Calculated properties

Formula  Symmetry  Method  Result
Ca3Y3ScS8  R-3m  r2SCAN  maximum ρλ over the transport axes 30.0 ×10⁻¹⁶ Ω m²
orthorhombic Sc-Zn-In compound Sc3Zn3In2  #63  r2SCAN  maximum ρλ over the transport axes 20.5 ×10⁻¹⁶ Ω m²; spin polarisation of the current 10 %
hexagonal Y6AuSb2 (yttrium gold antimonide)  #189  r2SCAN+rVV10  maximum ρλ over the transport axes 75.7 ×10⁻¹⁶ Ω m²; spin polarisation of the current 73 %
tetragonal GdSi2 (gadolinium silicide)  #141  r2SCAN  maximum ρλ over the transport axes 16.2 ×10⁻¹⁶ Ω m²
orthorhombic Sr-Ni-Pd-Al compound Sr2NiPdAl4  #38  r2SCAN  maximum ρλ over the transport axes 23.0 ×10⁻¹⁶ Ω m²
orthorhombic Dy-Pt-In compound Dy2Pt7In16  #65  r2SCAN  maximum ρλ over the transport axes 36.2 ×10⁻¹⁶ Ω m²
hexagonal Mg-Ni-Rh compound Mg2Ni3Rh  #194  r2SCAN  maximum ρλ over the transport axes 36.2 ×10⁻¹⁶ Ω m²; spin polarisation of the current 14 %
MgHfPt4Si2  Amm2  r2SCAN  maximum ρλ over the transport axes 47.6 ×10⁻¹⁶ Ω m²
La3RhSn3Ge2  P-62m  r2SCAN  maximum ρλ over the transport axes 30.9 ×10⁻¹⁶ Ω m²
rhombohedral CS3Sc8  #166  r2SCAN  maximum ρλ over the transport axes 43.2 ×10⁻¹⁶ Ω m²
monoclinic Ca-Sc-Pt compound Ca2ScPt2  #15  r2SCAN  maximum ρλ over the transport axes 32.6 ×10⁻¹⁶ Ω m²
CrPt2Cu  P4/mmm  r2SCAN  maximum ρλ over the transport axes 12.9 ×10⁻¹⁶ Ω m²; spin polarisation of the current 40 %
orthorhombic Zn-Ga-Sn compound Zn2Ga10Sn  #69  r2SCAN  maximum ρλ over the transport axes 11.0 ×10⁻¹⁶ Ω m²
orthorhombic La3Mg4Si4 (lanthanum magnesium silicide)  #71  r2SCAN  maximum ρλ over the transport axes 34.6 ×10⁻¹⁶ Ω m²
monoclinic La-Ni-In compound LaNi2In2  #12  r2SCAN  maximum ρλ over the transport axes 18.4 ×10⁻¹⁶ Ω m²
Mg2Ni2H5  P4/mmm  r2SCAN  maximum ρλ over the transport axes 32.3 ×10⁻¹⁶ Ω m²